DFT results

1. Cl6OYb4 (No. 186): r2SCAN Yb root mean square displacement (1D RMSD) at 298 K 0.122 Å, O root mean square displacement (1D RMSD) at 298 K 0.101 Å, Cl root mean square displacement (1D RMSD) at 298 K 0.126 Å
2. cubic perovskite potassium cobalt fluoride: r2SCAN+U K root mean square displacement (1D RMSD) at 298 K 0.121 Å, Co root mean square displacement (1D RMSD) at 298 K 0.073 Å, F root mean square displacement (1D RMSD) at 298 K 0.126 Å
3. aluminum tantalate (AlTaO4) (No. 30): r2SCAN Al root mean square displacement (1D RMSD) at 298 K 0.066 Å, Ta root mean square displacement (1D RMSD) at 298 K 0.054 Å, O root mean square displacement (1D RMSD) at 298 K 0.067 Å
4. vanadium tetrafluoride (VF4) (No. 14): r2SCAN+U+rVV10 V root mean square displacement (1D RMSD) at 298 K 0.093 Å, F root mean square displacement (1D RMSD) at 298 K 0.130 Å
5. Ho3PrS6 (No. 11): r2SCAN Pr root mean square displacement (1D RMSD) at 298 K 0.080 Å, Ho root mean square displacement (1D RMSD) at 298 K 0.084 Å, S root mean square displacement (1D RMSD) at 298 K 0.086 Å
6. NdS6Y3 (No. 11): r2SCAN Nd root mean square displacement (1D RMSD) at 298 K 0.082 Å, Y root mean square displacement (1D RMSD) at 298 K 0.086 Å, S root mean square displacement (1D RMSD) at 298 K 0.088 Å
7. CdZnSeS (P3m1): r2SCAN Cd root mean square displacement (1D RMSD) at 298 K 0.127 Å, Zn root mean square displacement (1D RMSD) at 298 K 0.118 Å, Se root mean square displacement (1D RMSD) at 298 K 0.103 Å, S root mean square displacement (1D RMSD) at 298 K 0.111 Å
8. Na2SiO3 (Cmc21): r2SCAN Na root mean square displacement (1D RMSD) at 298 K 0.108 Å, Si root mean square displacement (1D RMSD) at 298 K 0.074 Å, O root mean square displacement (1D RMSD) at 298 K 0.098 Å
9. BaS2Se (No. 113): r2SCAN+rVV10 Ba root mean square displacement (1D RMSD) at 298 K 0.106 Å, Se root mean square displacement (1D RMSD) at 298 K 0.102 Å, S root mean square displacement (1D RMSD) at 298 K 0.107 Å
10. Br2GeSc2 (No. 166): r2SCAN+rVV10 Sc root mean square displacement (1D RMSD) at 298 K 0.088 Å, Ge root mean square displacement (1D RMSD) at 298 K 0.081 Å, Br root mean square displacement (1D RMSD) at 298 K 0.101 Å
11. Zn2GaV3O8 (R-3): r2SCAN+U Zn root mean square displacement (1D RMSD) at 298 K 0.071 Å, Ga root mean square displacement (1D RMSD) at 298 K 0.062 Å, V root mean square displacement (1D RMSD) at 298 K 0.060 Å, O root mean square displacement (1D RMSD) at 298 K 0.068 Å
12. AgGe2Na5S7 (No. 15): r2SCAN Na root mean square displacement (1D RMSD) at 298 K 0.169 Å, Ag root mean square displacement (1D RMSD) at 298 K 0.210 Å, Ge root mean square displacement (1D RMSD) at 298 K 0.109 Å, S root mean square displacement (1D RMSD) at 298 K 0.132 Å
13. TiW7 (P4/mmm): r2SCAN Ti root mean square displacement (1D RMSD) at 298 K 0.053 Å, W root mean square displacement (1D RMSD) at 298 K 0.047 Å
14. half-Heusler CoGeNb: r2SCAN Nb root mean square displacement (1D RMSD) at 298 K 0.054 Å, Co root mean square displacement (1D RMSD) at 298 K 0.056 Å, Ge root mean square displacement (1D RMSD) at 298 K 0.060 Å
15. Au4Sc (No. 87): r2SCAN Sc root mean square displacement (1D RMSD) at 298 K 0.080 Å, Au root mean square displacement (1D RMSD) at 298 K 0.087 Å
16. mullite-type GdMn2O5: r2SCAN+U Gd root mean square displacement (1D RMSD) at 298 K 0.061 Å, Mn root mean square displacement (1D RMSD) at 298 K 0.057 Å, O root mean square displacement (1D RMSD) at 298 K 0.071 Å
17. Ca3SSe2 (No. 71): r2SCAN+rVV10 Ca root mean square displacement (1D RMSD) at 298 K 0.093 Å, Se root mean square displacement (1D RMSD) at 298 K 0.087 Å, S root mean square displacement (1D RMSD) at 298 K 0.090 Å
18. monoclinic germanium arsenide: r2SCAN+rVV10 Ge root mean square displacement (1D RMSD) at 298 K 0.105 Å, As root mean square displacement (1D RMSD) at 298 K 0.107 Å
19. O4Pd3Tl (No. 225): r2SCAN Tl root mean square displacement (1D RMSD) at 298 K 0.161 Å, Pd root mean square displacement (1D RMSD) at 298 K 0.067 Å, O root mean square displacement (1D RMSD) at 298 K 0.075 Å
20. cubic dititanium carbide: r2SCAN Ti root mean square displacement (1D RMSD) at 298 K 0.061 Å, C root mean square displacement (1D RMSD) at 298 K 0.067 Å
21. iron(II) iodide (FeI2) (No. 12): r2SCAN+U+rVV10 Fe root mean square displacement (1D RMSD) at 298 K 0.144 Å, I root mean square displacement (1D RMSD) at 298 K 0.136 Å
22. CdSnF6 (R-3): r2SCAN Cd root mean square displacement (1D RMSD) at 298 K 0.123 Å, Sn root mean square displacement (1D RMSD) at 298 K 0.111 Å, F root mean square displacement (1D RMSD) at 298 K 0.152 Å
23. ordered Ba0.5Ca0.5AgAs (No. 164): r2SCAN+rVV10 Ba root mean square displacement (1D RMSD) at 298 K 0.100 Å, Ca root mean square displacement (1D RMSD) at 298 K 0.109 Å, Ag root mean square displacement (1D RMSD) at 298 K 0.119 Å, As root mean square displacement (1D RMSD) at 298 K 0.104 Å
24. PSbSr2Zn (No. 36): r2SCAN+rVV10 Sr root mean square displacement (1D RMSD) at 298 K 0.106 Å, Zn root mean square displacement (1D RMSD) at 298 K 0.114 Å, Sb root mean square displacement (1D RMSD) at 298 K 0.097 Å, P root mean square displacement (1D RMSD) at 298 K 0.096 Å